{"compound": "Ir2RhCo4Ni", "space_group": "P4/mmm", "system": "neutral Ir vacancy (next to 8 Co and 4 Ni), 32-atom cell, from the pure elements", "method": "PET-OMat-S (machine-learned potential)", "ΔEf [eV]": 1.8}
{"compound": "NiRhRu4", "space_group": "P3m1", "method": "GGA-PBEsol", "elastic constant C33 [GPa]": 568.7, "elastic constant C44 [GPa]": 130.1, "polycrystalline Poisson's ratio ν (Hill average)": 0.281, "longitudinal acoustic velocity (polycrystalline average) [km s⁻¹]": 6.611, "transverse acoustic velocity vT in polycrystalline form [km s⁻¹]": 3.646, "Debye temperature ΘD from the average sound velocity [K]": 515.0}
{"compound": "AgCaGe2", "space_group": "Pnma", "system": "Hf-on-Ca substitution, 1 in 8", "method": "PET-MAD-S 1.6 (machine-learned potential)", "substitutional energy [eV]": 2.2}
{"compound": "Pt2NiCo21", "space_group": "Immm", "method": "GGA-PBEsol", "density of electronic states g(E) within roughly 0.4 eV on either side of the Fermi level [states/eV per atom]": 1.137, "spin polarization P close to the Fermi level [%]": -61.16, "maximum site-projected spin moment [μB]": 1.744, "energy of mixing ΔE_mix (reference states: Co7Pt and Co7Ni, both in space group Fm-3m) [meV/atom]": 0.125}
{"compound": "(100) ordered BeHg0.5Zn1.5S3 surface", "space_group": "C2", "system": "11.1 Å film", "method": "r²SCAN", "ionization energy [eV]": 6.3}
{"compound": "Sn2Cu", "space_group": "Fm-3m", "system": "Pb-on-Sn substitution, 1 in 16", "method": "mTASK", "remark": "doubtful", "density of electronic states g(E) within roughly 0.4 eV on either side of the Fermi level [states/eV per atom]": 0.422}
{"compound": "ZrTaC", "space_group": "C2/m", "system": "(110) surface, 6.1 Å film", "method": "r²SCAN", "computed E_gap [eV]": 0.0}
{"compound": "ReWS4", "space_group": "P-1", "system": "two-dimensional (2D) nanosheet, 1 layer", "method": "rVV10", "cleavage energy [J/m2]": 0.4}
{"compound": "Ni3Ti5", "space_group": "P4/mmm", "system": "Mn-on-Ti substitution (14-fold site), 1 in 20", "method": "HSE", "substitutional energy [eV]": 2.8}
{"compound": "rhombohedral AlLaO3", "system": "W-on-La substitution, 1 in 8", "method": "optB86b-vdW", "total magnetic moment per cell [μB]": 3.002, "maximum site-projected spin moment [μB]": 2.176}
{"compound": "(110) ordered Mg0.5Zn0.5S surface", "space_group": "I-42d", "system": "9.8 Å film", "method": "GGA-PBEsol", "surface energy per unit area [J/m2]": 0.6}
{"compound": "Nb2Sn2S7Se", "space_group": "P3m1", "system": "Ga substituting for Nb (next to 3 S and 3 Se), 1 in 6", "method": "BEEF-vdW", "remark": "doubtful: it includes the strain energy of another functional's geometry", "substitutional energy [eV]": 1.7}
{"compound": "(110) CdCaBaAs2 surface", "space_group": "Cmc21", "system": "8.6 Å film", "method": "BLYP", "ionization energy [eV]": 2.9}
{"compound": "MgCd4S2Te3", "space_group": "R3m", "system": "(11-20) surface, 8.8 Å film", "method": "GGA-PBEsol", "surface energy per unit area [J/m2]": 0.3}
{"compound": "MnV3Zr2", "space_group": "R-3m", "method": "GGA-PBEsol", "density of electronic states g(E) within roughly 0.4 eV on either side of the Fermi level [states/eV per atom]": 1.135}
{"compound": "(101) In2FeSe4 surface", "space_group": "I-42m", "system": "10.3 Å film", "method": "r²SCAN", "surface energy per unit area [J/m2]": 0.5}
{"compound": "Cs2AlHF4", "space_group": "P4/mmm", "method": "GGA-PBEsol", "me* [mₑ]": 0.89}
{"compound": "(10-10) Cu2AuY3Mg3 surface", "space_group": "P-62m", "system": "12.8 Å film", "method": "rev-vdW-DF2", "workfunction [eV]": 3.2}
{"compound": "MgSc2Fe", "space_group": "P4/mmm", "system": "(110) surface, 6.6 Å film", "method": "MS1", "remark": "doubtful: it includes the strain energy of another functional's geometry", "surface energy per unit area [J/m2]": 1.6}
{"compound": "D03 Fe3Ga", "space_group": "Fm-3m", "system": "Sc substituting for Ga, 25% Sc", "method": "GGA-PBEsol", "density of electronic states g(E) within roughly 0.4 eV on either side of the Fermi level [states/eV per atom]": 0.952, "spin polarization P close to the Fermi level [%]": -27.31, "total magnetic moment per cell [μB]": 23.85, "maximum site-projected spin moment [μB]": 2.450}
{"compound": "Cd4FeOSe4", "space_group": "I-4", "method": "GGA-PBEsol", "density of electronic states g(E) within roughly 0.2 eV on either side of the Fermi level [states/eV per atom]": 0.451, "spin polarization P close to the Fermi level [%]": -98.29, "GH [GPa]": 15.41, "VRH Young's modulus [GPa]": 42.67, "elastic constant C11 [GPa]": 77.43, "elastic constant C12 [GPa]": 49.89}
{"compound": "Ti3Se2", "space_group": "I4/mmm", "system": "sheet, 2 layers", "method": "r²SCAN", "workfunction [eV]": 4.3}
{"compound": "Ir3VCa2", "space_group": "P63/mmc", "method": "GGA-PBEsol", "density of electronic states g(E) within roughly 0.4 eV on either side of the Fermi level [states/eV per atom]": 0.708, "GH [GPa]": 63.98, "VRH Young's modulus [GPa]": 169.7, "elastic constant C11 [GPa]": 292.9, "elastic constant C12 [GPa]": 107.5, "elastic constant C13 [GPa]": 104.6}
{"compound": "ordered Sn0.5Si0.25Ge0.25SSe", "space_group": "P1", "method": "DFT-LDA", "remark": "doubtful: it includes the strain energy of another functional's geometry", "energy of mixing ΔE_mix (reference states: SnGeS2Se2 and SnSiS2Se2, both in space group Cm) [meV/atom]": -0.867}